r²SCAN+U run on Mn2AlO2F3 in P-4m2 finished: formation enthalpy = -2.79 eV atom⁻¹
r²SCAN+U run on YMo16O44 in P1 finished: energy gain of the lowest magnetic state found (collinear or noncollinear) over the trial's own order = 0.0 meV per magnetic atom, noncollinear stabilization energy with the crystal structure held fixed = 0.0 meV per magnetic atom, noncollinear stabilization energy relative to the most stable collinear configuration = 0.0 meV per magnetic atom, energy lowering from the most stable planar or collinear to a non-coplanar spin structure = 0.0 meV per magnetic atom, magnetisation with non-collinear order allowed = 0.01 T, net magnetic moment per magnetic atom with unconstrained spin directions = 0.25 Bohr magnetons